First-principles data

r2SCAN+D4 predicts that Au (space group Fm-3m) (+0.75% uniaxial strain along [111]) has a ρλ figure of merit for basal-plane transport of 8.402 10⁻¹⁶ Ω m² and a (ρλ)_c of 8.478 10⁻¹⁶ Ω m².
r2SCAN gives Ga5P4As (space group R3m) a mean atomic volume of 21 Å³ per atom.
GAM gives cubic AlCuPdIr (space group F$\bar{4}$3m) a lowest zone-centre optic mode frequency (negative when imaginary) of 167.4 cm^-1.
PBEsol gives ferruccite (sodium borofluoride) (space group Cmcm) (at 3 GPa) a lowest zone-centre optic mode frequency (negative when imaginary) of 33.70 cm^-1.
optPBE-vdW predicts that BeSnPAs (space group I212121) has a hole effective mass (harmonic mean over directions) of 0.177 m₀.
HSE06 predicts that tetragonal Cu$_2$ScInO$_2$Te$_2$ (space group P4mm) (at 15 GPa) (remark: without LO-TO splitting) has a top zone-centre optical mode of 575 cm^-1.
r2SCAN predicts that trigonal Cd$_4$S$_3$Se (space group P3m1) has a mean atomic volume of 26 Å³ per atom.
PET-OMAD-S (machine-learned potential) predicts that trigonal VTi$_3$C$_2$As$_2$ (space group P3m1) has a bulk modulus B of 175 GPa.